Relaxed structures from a DFT study of Cl at the coincidence interface of Mo(110) with two sheets of graphene

They can include metastable forms and reference structures, such as a clean host or a free molecule. Learned potentials proposed many of the starting structures, and made any amorphous part.

A slab (C88ClMo96), relaxed in r2SCAN+rVV10 with the first 60 atoms held:
185
Lattice="1.8149 10.2666 0 -9.9819 5.1333 0 0 0 30.06" pbc="T T F"
C -5.473 10.73 9.573
C -4.086 11.024 9.614
C -4.894 8.398 9.722
C -5.863 9.403 9.737
C -6.438 11.729 9.739
C -3.52 8.694 9.757
C -3.122 10.023 9.778
C -3.699 12.345 9.825
C -6.036 13.057 9.795
C -4.665 13.352 9.801
C -5.284 7.086 10
C -2.564 7.698 10.038
C -6.088 4.4 10.061
C -4.325 6.07 10.112
C -2.96 6.374 10.145
C -7.204 9.109 10.107
C -1.772 10.313 10.148
C -7.791 11.437 10.077
C -6.99 14.052 10.092
C -4.173 2.376 10.19
C -4.732 4.732 10.185
C -8.411 5.111 10.191
C -7.046 5.419 10.156
C -6.639 6.76 10.165
C 1.209 7.289 10.248
C -1.184 7.99 10.241
C -8.188 10.099 10.226
C -3.769 3.719 10.337
C -2.386 4.034 10.342
C 0.403 4.657 10.347
C -1.989 5.363 10.343
C -0.193 6.996 10.321
C -8.987 7.451 10.337
C -7.604 7.77 10.289
C -0.783 9.33 10.274
C -1.373 11.651 10.318
C -8.371 13.76 10.276
C -1.795 1.696 10.385
C 0.005 3.324 10.447
C -0.593 5.658 10.414
C -9.383 6.122 10.379
C 0.618 9.624 10.358
C -0.797 0.695 10.466
C -1.396 3.029 10.454
Mo -7.962 4.524 12.526
Mo -5.227 4.489 12.514
Mo -3.43 7.044 12.519
Mo -6.158 7.075 12.505
Mo -7.042 9.609 12.515
Mo -7.939 12.18 12.54
Mo -2.529 12.222 12.537
Mo -1.604 1.899 12.626
Mo -2.489 4.467 12.597
Mo 0.206 4.518 12.61
Mo -8.897 7.095 12.6
Mo -0.707 7.073 12.592
Mo -4.327 9.641 12.594
Mo -1.64 9.649 12.56
Mo 1.114 9.608 12.603
Mo -5.235 12.199 12.588
C -4.417 9.783 6.49
C -3.042 10.091 6.546
C -5.398 10.79 6.478
C -4.994 12.121 6.536
C -4.819 8.454 6.583
C -2.065 9.085 6.621
C -6.772 10.482 6.557
C -2.641 11.419 6.641
C -7.75 11.489 6.618
C -3.621 12.425 6.634
C -7.347 12.819 6.634
C -5.973 13.125 6.623
C 0.862 6.049 6.736
C -0.117 7.056 6.738
C -3.841 7.45 6.68
C -2.467 7.755 6.672
C -6.192 8.151 6.685
C 0.285 8.385 6.724
C -7.172 9.156 6.68
C -0.694 9.392 6.719
C -8.324 13.824 6.738
C -5.038 3.482 6.783
C -7.388 4.183 6.758
C -6.016 4.489 6.803
C -5.614 5.818 6.83
C -4.241 6.126 6.812
C -6.591 6.826 6.817
C -1.49 6.751 6.776
C -8.539 8.852 6.847
C -0.294 10.717 6.828
C -1.275 11.723 6.816
C -0.736 0.754 6.925
C -2.689 2.782 6.937
C -3.668 3.789 6.901
C 0.462 4.724 6.857
C -3.265 5.12 6.9
C -8.365 5.188 6.859
C -1.891 5.426 6.895
C -7.962 6.518 6.9
C -8.94 7.525 6.946
C -7.923 15.149 6.852
C -0.333 2.084 6.995
C -1.315 3.09 7.003
C -0.911 4.42 6.954
Mo -6.164 3.215 14.708
Mo -3.448 3.211 14.739
Mo -7.051 5.777 14.701
Mo -4.332 5.79 14.697
Mo -2.512 8.337 14.734
Mo 0.204 8.344 14.742
Mo -7.935 8.357 14.732
Mo -5.225 8.352 14.701
Mo -8.848 10.924 14.735
Mo -6.142 10.929 14.714
Mo -3.435 10.901 14.725
Mo -0.723 10.903 14.748
Mo -7.06 13.487 14.734
Mo -0.7 3.215 14.781
Mo -9.772 5.78 14.767
Mo -1.61 5.783 14.76
Mo -1.617 1.931 16.969
Mo -7.956 4.495 16.957
Mo -5.247 4.502 16.954
Mo -2.525 4.505 16.961
Mo 0.213 4.498 16.971
Mo -8.86 7.06 16.964
Mo -6.141 7.064 16.951
Mo -3.431 7.07 16.953
Mo -0.696 7.061 16.97
Mo -7.049 9.632 16.962
Mo -4.333 9.633 16.953
Mo -1.614 9.627 16.968
Mo 1.109 9.631 16.973
Mo -7.959 12.201 16.966
Mo -5.24 12.197 16.955
Mo -2.523 12.2 16.962
Mo -6.148 3.216 19.187
Mo -3.43 3.215 19.188
Mo -0.702 3.217 19.189
Mo -9.777 5.783 19.187
Mo -7.057 5.783 19.192
Mo -4.333 5.783 19.187
Mo -1.613 5.782 19.186
Mo -7.955 8.348 19.189
Mo -5.239 8.347 19.189
Mo -2.516 8.347 19.187
Mo 0.209 8.345 19.205
Mo -8.867 10.916 19.204
Mo -6.146 10.916 19.191
Mo -3.432 10.916 19.189
Mo -0.705 10.914 19.199
Mo -7.053 13.48 19.196
Mo -1.614 1.931 21.418
Mo -7.947 4.505 21.409
Mo -5.239 4.496 21.417
Mo -2.518 4.502 21.423
Mo 0.203 4.482 21.412
Mo -8.872 7.066 21.428
Mo -6.145 7.063 21.421
Mo -3.426 7.066 21.417
Mo -0.695 7.063 21.445
Mo -7.056 9.627 21.43
Mo -4.332 9.631 21.414
Mo -1.61 9.633 21.417
Mo 1.123 9.625 21.445
Mo -7.961 12.197 21.448
Mo -5.242 12.201 21.428
Mo -2.518 12.204 21.422
Mo -3.423 3.218 23.548
Mo -0.712 3.229 23.547
Mo -9.779 5.802 23.537
Mo -7.052 5.763 23.543
Mo -1.625 5.78 23.541
Mo -6.17 3.213 23.562
Mo -4.339 5.78 23.552
Mo -5.241 8.335 23.559
Mo -2.515 8.343 23.558
Mo -7.955 8.363 23.557
Mo 0.135 8.399 23.596
Mo -8.835 10.883 23.59
Mo -6.078 10.868 23.557
Mo -3.413 10.91 23.555
Mo -0.697 10.918 23.559
Mo -7.019 13.458 23.596
Cl -8.519 12.597 25.487

A slab (C88ClMo95), relaxed in r2SCAN+rVV10 with the first 60 atoms held:
184
Lattice="1.8149 10.2666 0 -9.9819 5.1333 0 0 0 30.06" pbc="T T F"
C -5.473 10.73 9.573
C -4.086 11.024 9.614
C -4.894 8.398 9.722
C -5.863 9.403 9.737
C -6.438 11.729 9.739
C -3.52 8.694 9.757
C -3.122 10.023 9.778
C -3.699 12.345 9.825
C -6.036 13.057 9.795
C -4.665 13.352 9.801
C -5.284 7.086 10
C -2.564 7.698 10.038
C -6.088 4.4 10.061
C -4.325 6.07 10.112
C -2.96 6.374 10.145
C -7.204 9.109 10.107
C -1.772 10.313 10.148
C -7.791 11.437 10.077
C -6.99 14.052 10.092
C -4.173 2.376 10.19
C -4.732 4.732 10.185
C -8.411 5.111 10.191
C -7.046 5.419 10.156
C -6.639 6.76 10.165
C 1.209 7.289 10.248
C -1.184 7.99 10.241
C -8.188 10.099 10.226
C -3.769 3.719 10.337
C -2.386 4.034 10.342
C 0.403 4.657 10.347
C -1.989 5.363 10.343
C -0.193 6.996 10.321
C -8.987 7.451 10.337
C -7.604 7.77 10.289
C -0.783 9.33 10.274
C -1.373 11.651 10.318
C -8.371 13.76 10.276
C -1.795 1.696 10.385
C 0.005 3.324 10.447
C -0.593 5.658 10.414
C -9.383 6.122 10.379
C 0.618 9.624 10.358
C -0.797 0.695 10.466
C -1.396 3.029 10.454
Mo -7.962 4.524 12.526
Mo -5.227 4.489 12.514
Mo -3.43 7.044 12.519
Mo -6.158 7.075 12.505
Mo -7.042 9.609 12.515
Mo -7.939 12.18 12.54
Mo -2.529 12.222 12.537
Mo -1.604 1.899 12.626
Mo -2.489 4.467 12.597
Mo 0.206 4.518 12.61
Mo -8.897 7.095 12.6
Mo -0.707 7.073 12.592
Mo -4.327 9.641 12.594
Mo -1.64 9.649 12.56
Mo 1.114 9.608 12.603
Mo -5.235 12.199 12.588
C -4.351 9.561 6.504
C -5.332 10.568 6.48
C -4.928 11.899 6.514
C -4.753 8.234 6.609
C -2 8.863 6.635
C -2.976 9.869 6.551
C -6.706 10.26 6.568
C -2.575 11.198 6.624
C -7.684 11.267 6.622
C -3.555 12.204 6.608
C -7.282 12.597 6.615
C -5.908 12.904 6.591
C -7.322 3.962 6.719
C -3.775 7.23 6.71
C -2.402 7.534 6.702
C -6.125 7.929 6.704
C 0.351 8.163 6.721
C -7.105 8.935 6.699
C -0.628 9.17 6.714
C -8.258 13.602 6.715
C -4.971 3.261 6.756
C -5.95 4.268 6.775
C -8.299 4.966 6.825
C -5.548 5.596 6.825
C 0.929 5.828 6.754
C -4.176 5.905 6.827
C -1.424 6.53 6.804
C -6.525 6.604 6.818
C -0.051 6.834 6.755
C -0.228 10.496 6.806
C -1.208 11.502 6.793
C -7.857 14.928 6.817
C -0.67 0.533 6.896
C -2.623 2.561 6.918
C -3.602 3.567 6.887
C 0.529 4.503 6.875
C -3.199 4.898 6.908
C -1.825 5.204 6.915
C -7.897 6.295 6.884
C -8.875 7.302 6.939
C -8.473 8.631 6.859
C -0.268 1.861 6.977
C -1.249 2.868 6.994
C -0.845 4.198 6.966
Mo -6.164 3.215 14.711
Mo -3.445 3.213 14.741
Mo -7.049 5.778 14.701
Mo -4.333 5.789 14.696
Mo -2.514 8.336 14.733
Mo 0.206 8.345 14.744
Mo -7.935 8.356 14.734
Mo -5.224 8.354 14.703
Mo -8.846 10.923 14.734
Mo -6.143 10.929 14.714
Mo -3.433 10.903 14.721
Mo -0.726 10.905 14.745
Mo -7.058 13.487 14.73
Mo -0.699 3.216 14.781
Mo -9.771 5.781 14.767
Mo -1.61 5.784 14.76
Mo -5.234 12.198 16.946
Mo -1.611 1.929 16.973
Mo -7.962 4.498 16.96
Mo -5.244 4.504 16.955
Mo -2.529 4.502 16.96
Mo 0.214 4.497 16.969
Mo -8.857 7.062 16.967
Mo -6.143 7.062 16.954
Mo -3.431 7.068 16.955
Mo -0.7 7.054 16.966
Mo -7.049 9.629 16.964
Mo -4.34 9.635 16.955
Mo -1.615 9.629 16.965
Mo 1.105 9.629 16.961
Mo -7.952 12.196 16.969
Mo -2.525 12.2 16.961
Mo -6.148 3.216 19.182
Mo -3.427 3.22 19.189
Mo -0.705 3.221 19.185
Mo -9.769 5.793 19.199
Mo -7.043 5.78 19.19
Mo -4.333 5.783 19.193
Mo -1.607 5.783 19.192
Mo -5.235 8.342 19.189
Mo -2.519 8.348 19.179
Mo -7.954 8.352 19.2
Mo 0.209 8.357 19.187
Mo -8.87 10.914 19.195
Mo -6.147 10.905 19.203
Mo -3.429 10.918 19.19
Mo -0.708 10.923 19.189
Mo -7.044 13.478 19.178
Mo -1.603 1.934 21.432
Mo -7.961 4.508 21.428
Mo -5.237 4.5 21.426
Mo -2.505 4.496 21.416
Mo 0.232 4.477 21.444
Mo -8.885 7.051 21.397
Mo -6.176 7.08 21.442
Mo -3.431 7.061 21.412
Mo -0.714 7.063 21.421
Mo -7.052 9.621 21.433
Mo -4.327 9.622 21.421
Mo -1.61 9.633 21.42
Mo 1.099 9.606 21.384
Mo -7.966 12.193 21.418
Mo -5.24 12.199 21.431
Mo -2.516 12.211 21.425
Mo -3.381 3.225 23.548
Mo -0.687 3.242 23.549
Mo -9.806 5.732 23.543
Mo -4.318 5.792 23.545
Mo -1.609 5.78 23.543
Mo 0.239 8.334 23.533
Mo -5.174 8.351 23.526
Mo -3.391 10.934 23.549
Mo -0.716 10.925 23.536
Mo -8.875 10.983 23.519
Mo -6.104 10.955 23.502
Mo -7.04 13.502 23.53
Mo -6.162 3.268 23.557
Mo -7.042 5.795 23.55
Mo -2.544 8.371 23.551
Cl -8.696 7.311 25.055

A slab (C88ClMo96), relaxed in r2SCAN+rVV10 with the first 60 atoms held:
185
Lattice="1.8149 10.2666 0 -9.9819 5.1333 0 0 0 30.06" pbc="T T F"
C -5.473 10.73 9.573
C -4.086 11.024 9.614
C -4.894 8.398 9.722
C -5.863 9.403 9.737
C -6.438 11.729 9.739
C -3.52 8.694 9.757
C -3.122 10.023 9.778
C -3.699 12.345 9.825
C -6.036 13.057 9.795
C -4.665 13.352 9.801
C -5.284 7.086 10
C -2.564 7.698 10.038
C -6.088 4.4 10.061
C -4.325 6.07 10.112
C -2.96 6.374 10.145
C -7.204 9.109 10.107
C -1.772 10.313 10.148
C -7.791 11.437 10.077
C -6.99 14.052 10.092
C -4.173 2.376 10.19
C -4.732 4.732 10.185
C -8.411 5.111 10.191
C -7.046 5.419 10.156
C -6.639 6.76 10.165
C 1.209 7.289 10.248
C -1.184 7.99 10.241
C -8.188 10.099 10.226
C -3.769 3.719 10.337
C -2.386 4.034 10.342
C 0.403 4.657 10.347
C -1.989 5.363 10.343
C -0.193 6.996 10.321
C -8.987 7.451 10.337
C -7.604 7.77 10.289
C -0.783 9.33 10.274
C -1.373 11.651 10.318
C -8.371 13.76 10.276
C -1.795 1.696 10.385
C 0.005 3.324 10.447
C -0.593 5.658 10.414
C -9.383 6.122 10.379
C 0.618 9.624 10.358
C -0.797 0.695 10.466
C -1.396 3.029 10.454
Mo -7.962 4.524 12.526
Mo -5.227 4.489 12.514
Mo -3.43 7.044 12.519
Mo -6.158 7.075 12.505
Mo -7.042 9.609 12.515
Mo -7.939 12.18 12.54
Mo -2.529 12.222 12.537
Mo -1.604 1.899 12.626
Mo -2.489 4.467 12.597
Mo 0.206 4.518 12.61
Mo -8.897 7.095 12.6
Mo -0.707 7.073 12.592
Mo -4.327 9.641 12.594
Mo -1.64 9.649 12.56
Mo 1.114 9.608 12.603
Mo -5.235 12.199 12.588
Cl -0.644 2.49 4.085
C -4.415 9.833 6.484
C -3.039 10.143 6.547
C -5.397 10.84 6.476
C -4.993 12.171 6.541
C -4.819 8.504 6.574
C -2.061 9.135 6.616
C -6.773 10.531 6.552
C -7.75 11.539 6.61
C -3.619 12.475 6.65
C -7.347 12.87 6.633
C -5.972 13.176 6.629
C 0.861 6.096 6.732
C -0.116 7.105 6.727
C -3.839 7.5 6.668
C -2.465 7.805 6.658
C -6.192 8.201 6.686
C 0.286 8.435 6.722
C -7.174 9.206 6.686
C -0.691 9.444 6.728
C -2.637 11.47 6.66
C -8.322 13.876 6.746
C -5.036 3.532 6.803
C -7.388 4.234 6.772
C -6.014 4.539 6.816
C -5.613 5.869 6.836
C -4.239 6.176 6.809
C -1.489 6.799 6.766
C -6.591 6.877 6.829
C -3.666 3.838 6.932
C 0.462 4.773 6.876
C -8.364 5.239 6.888
C -3.263 5.17 6.911
C -1.888 5.474 6.906
C -7.962 6.569 6.936
C -8.539 8.901 6.875
C -0.291 10.768 6.868
C -1.272 11.774 6.857
C -7.923 15.201 6.886
C -0.735 0.805 6.986
C -2.687 2.832 6.992
C -0.91 4.469 6.993
C -8.939 7.576 7.001
C -0.332 2.133 7.065
C -1.313 3.141 7.069
Mo -6.164 3.215 14.708
Mo -3.447 3.212 14.74
Mo -7.05 5.778 14.701
Mo -4.333 5.789 14.698
Mo -2.513 8.337 14.733
Mo 0.204 8.344 14.741
Mo -7.935 8.355 14.733
Mo -5.224 8.352 14.702
Mo -8.848 10.924 14.735
Mo -6.142 10.928 14.715
Mo -3.435 10.903 14.725
Mo -0.723 10.903 14.748
Mo -7.059 13.487 14.735
Mo -0.7 3.216 14.781
Mo -9.772 5.779 14.768
Mo -1.61 5.783 14.761
Mo -1.616 1.932 16.972
Mo -7.956 4.495 16.957
Mo -5.245 4.502 16.956
Mo -2.526 4.503 16.963
Mo 0.214 4.498 16.97
Mo -8.859 7.061 16.963
Mo -6.141 7.063 16.954
Mo -3.431 7.068 16.956
Mo -0.698 7.061 16.969
Mo -7.048 9.631 16.96
Mo -4.335 9.632 16.953
Mo -1.614 9.629 16.967
Mo 1.109 9.633 16.971
Mo -7.957 12.2 16.964
Mo -5.238 12.198 16.955
Mo -2.525 12.2 16.964
Mo -6.149 3.218 19.192
Mo -3.429 3.216 19.193
Mo -0.702 3.215 19.19
Mo -9.775 5.781 19.191
Mo -7.053 5.782 19.192
Mo -4.333 5.782 19.191
Mo -1.611 5.781 19.19
Mo -7.957 8.348 19.193
Mo -5.238 8.346 19.191
Mo -2.519 8.349 19.189
Mo 0.205 8.348 19.197
Mo -8.866 10.914 19.197
Mo -6.144 10.914 19.19
Mo -3.428 10.916 19.191
Mo -0.706 10.915 19.198
Mo -7.052 13.481 19.19
Mo -1.61 1.931 21.426
Mo -7.961 4.5 21.426
Mo -5.24 4.498 21.426
Mo -2.518 4.497 21.427
Mo 0.205 4.499 21.426
Mo -8.869 7.066 21.427
Mo -6.146 7.065 21.425
Mo -3.425 7.063 21.426
Mo -0.703 7.066 21.428
Mo -7.053 9.63 21.426
Mo -4.331 9.631 21.425
Mo -1.61 9.633 21.427
Mo 1.113 9.631 21.428
Mo -7.961 12.197 21.427
Mo -5.24 12.199 21.425
Mo -2.519 12.2 21.426
Mo -6.148 3.216 23.556
Mo -3.425 3.216 23.554
Mo -0.702 3.215 23.555
Mo -9.777 5.782 23.555
Mo -7.055 5.78 23.556
Mo -4.331 5.783 23.556
Mo -1.61 5.782 23.555
Mo -7.961 8.347 23.554
Mo -5.239 8.348 23.556
Mo -2.519 8.35 23.556
Mo 0.205 8.348 23.555
Mo -8.868 10.914 23.554
Mo -6.145 10.914 23.555
Mo -3.426 10.916 23.555
Mo -0.703 10.916 23.554
Mo -7.053 13.481 23.556

A slab (C88ClMo96), relaxed in r2SCAN+rVV10 with the first 60 atoms held:
185
Lattice="1.8149 10.2666 0 -9.9819 5.1333 0 0 0 30.06" pbc="T T F"
C -5.473 10.73 9.573
C -4.086 11.024 9.614
C -4.894 8.398 9.722
C -5.863 9.403 9.737
C -6.438 11.729 9.739
C -3.52 8.694 9.757
C -3.122 10.023 9.778
C -3.699 12.345 9.825
C -6.036 13.057 9.795
C -4.665 13.352 9.801
C -5.284 7.086 10
C -2.564 7.698 10.038
C -6.088 4.4 10.061
C -4.325 6.07 10.112
C -2.96 6.374 10.145
C -7.204 9.109 10.107
C -1.772 10.313 10.148
C -7.791 11.437 10.077
C -6.99 14.052 10.092
C -4.173 2.376 10.19
C -4.732 4.732 10.185
C -8.411 5.111 10.191
C -7.046 5.419 10.156
C -6.639 6.76 10.165
C 1.209 7.289 10.248
C -1.184 7.99 10.241
C -8.188 10.099 10.226
C -3.769 3.719 10.337
C -2.386 4.034 10.342
C 0.403 4.657 10.347
C -1.989 5.363 10.343
C -0.193 6.996 10.321
C -8.987 7.451 10.337
C -7.604 7.77 10.289
C -0.783 9.33 10.274
C -1.373 11.651 10.318
C -8.371 13.76 10.276
C -1.795 1.696 10.385
C 0.005 3.324 10.447
C -0.593 5.658 10.414
C -9.383 6.122 10.379
C 0.618 9.624 10.358
C -0.797 0.695 10.466
C -1.396 3.029 10.454
Mo -7.962 4.524 12.526
Mo -5.227 4.489 12.514
Mo -3.43 7.044 12.519
Mo -6.158 7.075 12.505
Mo -7.042 9.609 12.515
Mo -7.939 12.18 12.54
Mo -2.529 12.222 12.537
Mo -1.604 1.899 12.626
Mo -2.489 4.467 12.597
Mo 0.206 4.518 12.61
Mo -8.897 7.095 12.6
Mo -0.707 7.073 12.592
Mo -4.327 9.641 12.594
Mo -1.64 9.649 12.56
Mo 1.114 9.608 12.603
Mo -5.235 12.199 12.588
Cl -0.565 2.382 4.083
C -4.382 9.72 6.494
C -5.364 10.727 6.478
C -4.959 12.058 6.535
C -4.786 8.391 6.587
C -2.029 9.022 6.628
C -3.006 10.029 6.555
C -6.74 10.418 6.558
C -7.717 11.425 6.613
C -3.586 12.362 6.643
C -7.314 12.756 6.627
C -5.94 13.063 6.617
C 0.894 5.983 6.74
C -0.083 6.992 6.737
C -3.806 7.387 6.683
C -2.432 7.692 6.675
C -6.159 8.088 6.695
C 0.319 8.322 6.726
C -7.141 9.092 6.695
C -0.658 9.331 6.733
C -2.604 11.357 6.659
C -8.289 13.763 6.741
C -5.002 3.419 6.795
C -7.355 4.121 6.758
C -5.981 4.426 6.806
C -5.58 5.756 6.836
C -4.206 6.063 6.818
C -1.456 6.686 6.781
C -6.558 6.764 6.831
C -3.633 3.725 6.929
C 0.495 4.66 6.885
C -8.331 5.126 6.876
C -3.23 5.056 6.918
C -1.855 5.361 6.918
C -7.929 6.456 6.931
C -8.506 8.788 6.882
C -0.258 10.655 6.865
C -1.239 11.661 6.853
C -7.89 15.087 6.876
C -0.701 0.691 6.979
C -2.654 2.719 6.988
C -0.877 4.356 7
C -8.906 7.462 7
C -0.299 2.02 7.061
C -1.28 3.027 7.069
Mo -6.164 3.215 14.708
Mo -3.447 3.212 14.74
Mo -7.05 5.778 14.701
Mo -4.333 5.789 14.698
Mo -2.513 8.337 14.733
Mo 0.204 8.344 14.741
Mo -7.935 8.355 14.732
Mo -5.224 8.352 14.702
Mo -8.848 10.924 14.735
Mo -6.142 10.928 14.715
Mo -3.435 10.903 14.725
Mo -0.723 10.903 14.748
Mo -7.059 13.487 14.735
Mo -0.7 3.216 14.78
Mo -9.772 5.779 14.768
Mo -1.61 5.783 14.761
Mo -1.616 1.932 16.972
Mo -7.956 4.494 16.957
Mo -5.245 4.502 16.956
Mo -2.526 4.503 16.963
Mo 0.214 4.498 16.97
Mo -8.859 7.061 16.963
Mo -6.141 7.063 16.954
Mo -3.431 7.068 16.956
Mo -0.698 7.061 16.969
Mo -7.048 9.631 16.96
Mo -4.335 9.632 16.953
Mo -1.614 9.629 16.967
Mo 1.109 9.633 16.971
Mo -7.957 12.2 16.964
Mo -5.238 12.198 16.955
Mo -2.525 12.2 16.964
Mo -6.149 3.218 19.192
Mo -3.429 3.216 19.193
Mo -0.702 3.215 19.19
Mo -9.775 5.781 19.191
Mo -7.053 5.782 19.192
Mo -4.333 5.782 19.191
Mo -1.611 5.781 19.19
Mo -7.957 8.348 19.193
Mo -5.238 8.346 19.191
Mo -2.519 8.349 19.189
Mo 0.205 8.348 19.197
Mo -8.866 10.914 19.197
Mo -6.144 10.914 19.19
Mo -3.428 10.916 19.191
Mo -0.706 10.915 19.198
Mo -7.052 13.481 19.19
Mo -1.61 1.931 21.426
Mo -7.961 4.5 21.426
Mo -5.24 4.498 21.426
Mo -2.517 4.497 21.427
Mo 0.205 4.499 21.426
Mo -8.869 7.066 21.427
Mo -6.146 7.065 21.425
Mo -3.425 7.063 21.426
Mo -0.703 7.066 21.428
Mo -7.053 9.629 21.426
Mo -4.331 9.631 21.425
Mo -1.61 9.633 21.427
Mo 1.113 9.631 21.428
Mo -7.961 12.197 21.427
Mo -5.24 12.199 21.425
Mo -2.519 12.2 21.426
Mo -6.148 3.216 23.556
Mo -3.425 3.216 23.554
Mo -0.702 3.215 23.555
Mo -9.777 5.782 23.555
Mo -7.055 5.78 23.556
Mo -4.331 5.783 23.555
Mo -1.61 5.782 23.555
Mo -7.961 8.347 23.554
Mo -5.239 8.348 23.556
Mo -2.519 8.35 23.556
Mo 0.205 8.348 23.555
Mo -8.868 10.914 23.554
Mo -6.145 10.914 23.555
Mo -3.426 10.916 23.555
Mo -0.703 10.916 23.554
Mo -7.053 13.481 23.556

A slab (C88ClMo96), relaxed in r2SCAN+rVV10 with the first 60 atoms held:
185
Lattice="1.8149 10.2666 0 -9.9819 5.1333 0 0 0 30.06" pbc="T T F"
C -5.473 10.73 9.573
C -4.086 11.024 9.614
C -4.894 8.398 9.722
C -5.863 9.403 9.737
C -6.438 11.729 9.739
C -3.52 8.694 9.757
C -3.122 10.023 9.778
C -3.699 12.345 9.825
C -6.036 13.057 9.795
C -4.665 13.352 9.801
C -5.284 7.086 10
C -2.564 7.698 10.038
C -6.088 4.4 10.061
C -4.325 6.07 10.112
C -2.96 6.374 10.145
C -7.204 9.109 10.107
C -1.772 10.313 10.148
C -7.791 11.437 10.077
C -6.99 14.052 10.092
C -4.173 2.376 10.19
C -4.732 4.732 10.185
C -8.411 5.111 10.191
C -7.046 5.419 10.156
C -6.639 6.76 10.165
C 1.209 7.289 10.248
C -1.184 7.99 10.241
C -8.188 10.099 10.226
C -3.769 3.719 10.337
C -2.386 4.034 10.342
C 0.403 4.657 10.347
C -1.989 5.363 10.343
C -0.193 6.996 10.321
C -8.987 7.451 10.337
C -7.604 7.77 10.289
C -0.783 9.33 10.274
C -1.373 11.651 10.318
C -8.371 13.76 10.276
C -1.795 1.696 10.385
C 0.005 3.324 10.447
C -0.593 5.658 10.414
C -9.383 6.122 10.379
C 0.618 9.624 10.358
C -0.797 0.695 10.466
C -1.396 3.029 10.454
Mo -7.962 4.524 12.526
Mo -5.227 4.489 12.514
Mo -3.43 7.044 12.519
Mo -6.158 7.075 12.505
Mo -7.042 9.609 12.515
Mo -7.939 12.18 12.54
Mo -2.529 12.222 12.537
Mo -1.604 1.899 12.626
Mo -2.489 4.467 12.597
Mo 0.206 4.518 12.61
Mo -8.897 7.095 12.6
Mo -0.707 7.073 12.592
Mo -4.327 9.641 12.594
Mo -1.64 9.649 12.56
Mo 1.114 9.608 12.603
Mo -5.235 12.199 12.588
Cl -1.035 2.881 4.087
C -4.416 9.828 6.485
C -3.04 10.137 6.547
C -5.398 10.835 6.477
C -4.994 12.166 6.543
C -4.82 8.499 6.574
C -2.063 9.13 6.615
C -6.774 10.526 6.554
C -7.752 11.533 6.613
C -7.349 12.864 6.631
C -5.974 13.17 6.628
C 0.86 6.092 6.739
C -0.118 7.1 6.731
C -3.84 7.494 6.67
C -2.466 7.799 6.66
C -6.193 8.196 6.685
C 0.284 8.43 6.719
C -7.175 9.2 6.686
C -0.692 9.44 6.723
C -2.638 11.465 6.662
C -3.62 12.47 6.653
C -8.324 13.871 6.741
C -5.037 3.526 6.808
C -7.389 4.228 6.77
C -6.015 4.534 6.817
C -5.614 5.864 6.836
C -4.24 6.17 6.814
C -1.49 6.793 6.773
C -6.592 6.872 6.826
C -3.667 3.833 6.942
C 0.46 4.768 6.886
C -8.365 5.233 6.88
C -3.264 5.164 6.921
C -1.89 5.469 6.919
C -7.964 6.564 6.928
C -8.541 8.897 6.875
C -0.293 10.763 6.861
C -1.274 11.769 6.86
C -7.925 15.196 6.876
C -0.736 0.8 6.975
C -2.69 2.827 7.001
C -0.911 4.465 7.007
C -8.941 7.57 6.994
C -0.333 2.128 7.064
C -1.315 3.135 7.074
Mo -6.164 3.215 14.708
Mo -3.447 3.212 14.74
Mo -7.05 5.778 14.701
Mo -4.333 5.789 14.698
Mo -2.513 8.337 14.733
Mo 0.204 8.344 14.741
Mo -7.935 8.355 14.732
Mo -5.224 8.352 14.702
Mo -8.848 10.924 14.735
Mo -6.142 10.928 14.715
Mo -3.435 10.903 14.725
Mo -0.723 10.903 14.748
Mo -7.059 13.487 14.735
Mo -0.7 3.216 14.781
Mo -9.772 5.779 14.768
Mo -1.61 5.783 14.761
Mo -1.616 1.932 16.972
Mo -7.956 4.494 16.957
Mo -5.245 4.502 16.956
Mo -2.526 4.503 16.963
Mo 0.214 4.498 16.97
Mo -8.859 7.061 16.963
Mo -6.141 7.063 16.954
Mo -3.431 7.068 16.956
Mo -0.698 7.061 16.969
Mo -7.048 9.631 16.96
Mo -4.335 9.632 16.953
Mo -1.614 9.629 16.967
Mo 1.109 9.633 16.971
Mo -7.957 12.2 16.964
Mo -5.238 12.198 16.955
Mo -2.525 12.2 16.964
Mo -6.149 3.218 19.192
Mo -3.429 3.216 19.193
Mo -0.702 3.215 19.19
Mo -9.775 5.781 19.191
Mo -7.053 5.782 19.192
Mo -4.333 5.782 19.191
Mo -1.611 5.781 19.19
Mo -7.957 8.348 19.193
Mo -5.238 8.346 19.191
Mo -2.519 8.349 19.189
Mo 0.205 8.348 19.197
Mo -8.866 10.914 19.197
Mo -6.144 10.914 19.19
Mo -3.428 10.916 19.191
Mo -0.706 10.915 19.198
Mo -7.052 13.481 19.19
Mo -1.61 1.931 21.426
Mo -7.961 4.5 21.426
Mo -5.24 4.498 21.426
Mo -2.518 4.497 21.427
Mo 0.205 4.499 21.426
Mo -8.869 7.066 21.427
Mo -6.146 7.065 21.425
Mo -3.425 7.063 21.426
Mo -0.703 7.066 21.428
Mo -7.053 9.63 21.426
Mo -4.331 9.631 21.425
Mo -1.61 9.633 21.427
Mo 1.113 9.631 21.428
Mo -7.961 12.197 21.427
Mo -5.24 12.199 21.425
Mo -2.519 12.2 21.426
Mo -6.148 3.216 23.556
Mo -3.425 3.216 23.554
Mo -0.702 3.215 23.555
Mo -9.777 5.782 23.555
Mo -7.055 5.78 23.556
Mo -4.331 5.783 23.556
Mo -1.61 5.782 23.555
Mo -7.961 8.347 23.554
Mo -5.239 8.348 23.556
Mo -2.519 8.35 23.556
Mo 0.205 8.348 23.555
Mo -8.868 10.914 23.554
Mo -6.145 10.914 23.555
Mo -3.426 10.916 23.555
Mo -0.703 10.916 23.554
Mo -7.053 13.481 23.556
